First-principles data

| compound | symmetry | case | method | remark | result | expt. |
|---|---|---|---|---|---|---|
| Mo₄FeCoB₄ | No. 83 | - | GGA-PBE | - | energy of formation -0.43 eV per atom | - |
| rock-salt YN | No. 225 | neutral nitrogen monovacancy, 32-atom cell | AM05 | doubtful | net spin moment of the cell 0.001 μB; largest spin moment on one atom 0.000 μB | - |
| ordered Hf₀.₅Ti₀.₅GaAs | No. 5 | niobium substitutional on titanium, 1 in 6 | GGA-PBEsol | - | lattice constant a 5.113 Å; lattice constant b 8.647 Å; lattice constant c 5.144 Å; mean distance from the doped site to its 10 nearest neighbours 2.831 Å; change in volume per atom 0.059 % | - |
| ordered AlAs₀.₅Sb₀.₅ | No. 1 | - | GGA-PBEsol | - | calculated widest gap near the Fermi level 0.611 eV; calculated gap between filled and empty levels 0.611 eV | - |
| VMoC2 | R-3m | - | GGA-PBEsol | - | density of states within about 0.2 eV of the Fermi level 0.543 states/eV per atom; mean Fermi velocity 5.295 10⁵ m/s | - |
| TiNiGe₂(100) slab | No. 31 | 7.7 Å film | GGA-PBEsol | - | work function 4.36 eV | - |
| ordered Mg₀.₅Zn₀.₅S₀.₅Se₀.₅ | No. 24 | - | GGA-PBEsol | - | calculated band gap 2.14 eV | - |
| BN | - | (110) surface slab, about 8 Å thick, with In for the outermost B | DFT-LDA | - | density of states within about 0.2 eV of the Fermi level 0.264 states/eV per atom | - |
| zinc-blende CuCl(110) slab | - | 13.1 Å film | GGA-PBEsol | - | calculated smallest direct gap 1.115 eV | bulk CuCl (F-43m): band gap 3.4 eV (direct) |
| TaTiO4 | Cmmm | (010) surface, 6.8 Å film | GGA-PBE | - | work function 3.95 eV | - |
| W4MoC5 | Cm | neutral C vacancy (site 4 of 5), 30-atom cell | GGA-PBEsol | - | density of states within about 0.4 eV of the Fermi level 0.251 states/eV per atom | - |
| CaLi₂ | - | (10-10) surface slab, about 11 Å thick, with Sr for the outermost Ca | BLYP | - | density of states within about 0.2 eV of the Fermi level 0.791 states/eV per atom | - |
| CrMn₃Te₄(10-10) slab | No. 164 | 10.7 Å film | GGA-PBE | not the ground state | density of states within about 0.2 eV of the Fermi level 0.685 states/eV per atom; spin polarisation near the Fermi level -1.15 %; largest spin moment on one atom 3.786 μB | - |
| scheelite SrWO₄ | - | nitrogen substitutional on oxygen, 6.25% N | r²SCAN | - | calculated widest gap near the Fermi level 2.808 eV; calculated gap between filled and empty levels 1.201 eV | - |
| 2H-MoTe₂ | - | iron substitutional on molybdenum, 1 in 8 | rVV10 | - | lattice constant a 3.608 Å; lattice constant c 14.14 Å; mean distance from the doped site to its 6 nearest neighbours 2.696 Å; change in volume per atom -0.102 % | - |
| ordered In₀.₂₅Ga₀.₅Al₀.₂₅As | No. 6 | neutral arsenic monovacancy (next to 3 Ga and 1 In), 32-atom cell | HSE | - | calculated gap between filled and empty levels 0.000 eV; largest spin moment on one atom 0.073 μB | - |
| 3R-MoSSe | R3m | sheet, 1 layer | r2SCAN+rVV10 | - | cleavage energy 0.38 J/m² | - |
| Mg₂Sb₃(11-20) slab | No. 164 | 9.6 Å film | GGA-PBE | - | surface energy 0.35 J/m² | - |
| GaAl₂As₃(11-20) slab | No. 156 | 8.0 Å film | GGA-PBEsol | - | electron affinity 4.25 eV | - |
| ordered SnTe₀.₃₇₅S₀.₁₂₅Se₀.₅ | - | two-dimensional (2D) nanosheet | DFT-LDA | - | ionization potential 4.15 eV | - |
| ordered Si₀.₅Ge₀.₅O₂ | No. 216 | - | revPBE+D3(BJ) | doubtful: it includes the strain energy of another functional's geometry | energy of mixing from SiO2 and GeO2 in the Fd-3m structure 5.681 meV/atom | - |
| TlAlSSe | No. 160 | - | PET-OMAD-S (machine-learned potential) | - | energy of formation -0.75 eV per atom | - |
| ordered NaTa₀.₅Nb₀.₅O₃ | No. 146 | - | GGA-PBEsol | doubtful | hole mass (harmonic mean over directions) 4.610 m_e | - |
| CdZn2Te3 | P3m1 | (11-20) surface, 8.9 Å film | GGA-PBEsol | - | electron affinity 3.71 eV | - |
| rutile VO₂(001) slab | No. 136 | 7.0 Å film | vdW-DF-cx | - | work function 4.59 eV | VO2 (P21/c): work function 4.81 eV |
| alpha-LiAlO₂ | - | germanium substitutional on aluminum, under +1% of biaxial strain in the (0001) plane ({111} on the underlying cubic axes), 1 in 13 | vdW-DF-C09 | - | calculated widest gap near the Fermi level 3.642 eV; calculated gap between filled and empty levels 0.273 eV | - |
| ordered W₀.₅Mo₀.₅GeSi | No. 38 | - | PET-OMat-S (machine-learned potential) | without LO-TO splitting | top optical phonon 352 cm⁻¹ | - |
| TiRuNb₂O₈ | No. 21 | - | PBEsol+U | doubtful: it includes the strain energy of another functional's geometry | energy of mixing from TiNbO4 and RuNbO4 in the I-4m2 structure -27.33 meV/atom | - |
| NiHfO₃ | No. 148 | neutral nickel monovacancy, 40-atom cell | GGA-PBE | - | calculated widest gap near the Fermi level 0.758 eV; calculated gap between filled and empty levels 0.000 eV | - |
| SnSe₂O₆ | No. 14 | nitrogen substitutional on oxygen (site 2 of 3), 8.33% N | HSE06@PBE | doubtful | calculated widest gap near the Fermi level 2.564 eV | - |
| 2H-AlP(10-10) slab | - | 13.4 Å film | MS2 | doubtful: it includes the strain energy of another functional's geometry | surface energy 0.94 J/m² | - |
| ordered In₀.₇₅Ga₀.₂₅Te₀.₂₅Se₀.₇₅ | No. 8 | two-dimensional (2D) nanosheet, 2 layers | PBEsol+D3(BJ) | - | calculated band gap 0.96 eV | - |